Calculated properties

| compound | space group | case | method | remark | result |
|---|---|---|---|---|---|
| nitrided SiO2 layer on (11-20)-oriented 4H-SiC | - | N atom (bonded to 3 Si at 1.75 to 1.77 Å; 5.1 Å from the defect's centre; 0.9 Å into the 4H-SiC from the interface) at interstitial H (charge -1; 3.5 Å into the amorphous SiO2 from the interface) in a stack | HSE06 ΔSCF | atoms' shifts narrowly missed their lab check; one small model of the interface | N 1s CEBE (zero at E_V of 4H-SiC, scale calibrated to one measured line) 395.62 eV |
| α-AlF3(01-12) at its sixfold site | - | reaction AlI2* + F* + HI(g) → AlI3* + HF(g) at a top Al atom (originally bonded to 6 F), 1.92 nm² cell | HSE06-D3(BJ)//r2SCAN+rVV10 | not checked against measurements; a state may be metastable | ΔE_uptake of the ligand 1.82 eV |
| hexagonal AlN | P6_3mc | substitutional V on the Al site at a mixed-type threading dislocation with b = a + c, b = 1/3⟨11-23⟩, line direction [0001], slip plane (1-100), lowest-energy core found, one defect every 10.0 Å along the line | HSE06 on r2SCAN geometries | the same calculation in r2SCAN missed its lab check in Si; may not be converged with the cell's size | binding energy to the dislocation in charge state 0 (positive = attractive) 1.02 eV; binding energy to the dislocation in charge state +2 (positive = attractive) 1.97 eV; binding energy to the dislocation in charge state +1 (positive = attractive) 1.23 eV; binding energy to the dislocation in charge state -1 (positive = attractive) 2.19 eV |
| Ga vacancy near the SiO2/GaN interface, polar faces | - | depth 0.6 Å in GaN, interface 1 = Ga-polar (0001) GaN meeting SiO2, 3 N + 1 O nearest neighbours | DFT (r2SCAN) | one site in one model; includes a wider rearrangement of the stack; the carrier is trapped on other atoms nearby; the same calculation in HSE06 missed its lab check | effective correlation energy U (negative for negative-U behavior), charge state +1 3.22 eV |
| cubic CdSe | F-43m | decohesion between adjacent (111) planes, cleaved along a stepped path, lateral cell parameters 8.67 Å, 8.67 Å and 60° | DFT (r2SCAN) | not checked against measurements; may depend on the slab's thickness | relaxed work of separation W_sep for the lowest-energy structure found with r2SCAN (both surfaces combined) 0.958 J/m² |
| wurtzite GaN | - | S_N-Mn_Ga, most stable geometry for each charge state | DFT (r2SCAN) | its two charges lie on unlike sites or axes; not checked against measurements | E(0/+) - E_VBM 1.06 eV; pressure derivative of the (+1/0) level position above the valence-band maximum 10 meV/GPa; pressure dependence of the (+1/0) level depth below E_C, d(E_C − E_T)/dP 26 meV/GPa |
| reconstructed clean monoclinic HfO2(001) after O → 2 F replacement at a density of 2.8 per nm² | - | recoil ejection of HfF3 from the surface, E_kick = 30.52 eV away from the surface along its normal, on HfF3 as a whole incl. bridging ligands, single run, 4 Hf-O and 3 F-Hf anchoring bonds, Hf 1.60 Å below the topmost atom, 1.06 nm² cell, 0 K | r2SCAN molecular dynamics | - | change in HfF3 height from 0 to 10.26 fs 0.50 Å; change in HfF3 height from 0 to 21.46 fs 1.02 Å; change in HfF3 height from 0 to 33.05 fs 1.51 Å; change in HfF3 height from 0 to 47.65 fs 2.07 Å; change in HfF3 height from 0 to 61.62 fs 2.58 Å; change in HfF3 height from 0 to 76.5 fs 3.07 Å |
| amorphous 1:3:6 indium-gallium-zinc oxide | - | metal with a share of the trapped electrons at an O vacancy (charge 0) | HSE06 ΔSCF on r2SCAN geometries | not checked against measurements; a learned potential made the glass; some sites may ionize in a larger cell; some sites include a lasting rearrangement of the glass | Zn 2p chemical shift with respect to the average Zn 2p binding energy in the defect-free film, highest of 24 sites where that atom is zinc 0.41 eV; site-to-site variation (1σ) in the Zn 2p core-level shift across the 24 sites where the atom in question is Zn 0.28 eV |
| homogeneous gas-phase protolytic reaction between MoOCl4 and CH3SH producing MoO(CH3S)Cl3 and HCl | - | - | CCSD(T)//ωB97X-D3(BJ) | the same calculation in ωB97M-V missed its lab check on transition metals' reaction enthalpies | enthalpy of reaction at 298 K -21.3 kJ mol⁻¹ |
| an extra Ga atom in amorphous SiO2 with one OH group to six Si | - | mean over cells' lowest sites | r2SCAN+rVV10 on r2SCAN geometries | not checked against measurements; the glass is a bond-switching model | E(+/3+) - E_VBM 0.58 eV; E(0/+) - E_VBM 4.31 eV |
| MoI4(ads) on Zn-precovered Mo(110) with an Zn areal density of 14.3 × 10^14 cm⁻² | - | 1.12 nm² surface supercell | rev-vdW-DF2 | this method missed its lab check on clean surfaces | energy of adsorption (negative = exothermic) -2.90 eV |
| diamond cubic Si | Fd-3m | Sb on Si's site next to Sb on Si's site, net spin 0 μB at charge +2 and 1 μB at charge +1 | DFT (r2SCAN) | the pair isn't bound at some charges; depends on the cell's size; such values missed their lab check | Franck–Condon relaxation energy in charge state +2 after a vertical transition from charge state +1 0.01 eV; S (q = +2, from the q = +1 geometry) 0.36; ħΩ (charge +2, +2/+1 configuration coordinate) 27 meV; Franck–Condon relaxation energy in charge state +1 after a vertical transition from charge state +2 0.01 eV; S (q = +1, from the q = +2 geometry) 0.35; ħΩ (charge +1, +2/+1 configuration coordinate) 25 meV |
| alpha-Al2O3 | R-3c | Ir on Al's site, charge -1, spin 1/2, about C1 symmetry, nucleus: O with 3 Al at 1.82 to 2.01 Å and 1 Ir at 2.08 Å, 2.08 Å from the atom with the most spin | r2SCAN on HSE06 geometries | in a test radical the isotropic part was over 25% off the all-electron value | a_iso(¹⁷O) -8.87 MHz; anisotropic ¹⁷O hyperfine coupling constant b (A∥ = a + 2b) -1.69 MHz |
| amorphous In-Ga-Zn oxide (In:Ga:Zn = 3:2:1) | - | In atom (neighbours O at 2.00, 2.03, 2.11 and 2.14 Å; nearest metal In at 3.24 Å; 3.63 Å from the defect) at interstitial H (charge +1; as a hydroxyl; nearest metals Ga at 2.4 Å, Zn at 2.5 Å, Ga at 2.8 Å, Zn at 2.9 Å and Ga at 3.1 Å) | LAK on r2SCAN geometries | such values missed their lab check, which had only other elements; a learned potential made the glass; the sign means little, as η is near 1 | ¹¹⁵In C_Q 403 MHz; asymmetry parameter η of the electric field gradient tensor 0.99 |
| amorphous 5:1:3 indium-gallium-zinc oxide | - | In atom (neighbours O at 2.10, 2.13, 2.13, 2.18, 2.27 and 2.31 Å; nearest metal Zn at 3.13 Å), quenched, defect-free, sample ID 5 | LAK ΔSCF on r2SCAN geometries | not checked against measurements; a learned potential made the glass | In 3d core-level shift (CLS) from the mean In binding energy in the pristine film -0.41 eV |
| isolated slab of 6 cation layers cleaved from bulk Fm-3m fluorite CeO2 parallel to (100) | - | replacement of 3 O by 2 N at an areal density of 1 per 29 Å² on each face | PBEsol on r2SCAN+rVV10 geometries | not checked against measurements | surface energy σ (mean of both faces, relative to the crystal and free NH3 and H2O at 0 K) 4.07 J/m²; energy relative to the bulk cubic (fluorite, Fm-3m) phase and free NH3 and H2O at 0 K 1246.5 meV per cation; energy of the substituted film plus released H2O minus that of the bare film plus consumed NH3, per 3 O replaced by 2 N 4.467 eV; absolute electrostatic potential energy difference between the vacuum regions on either side of the slab 0.00 eV |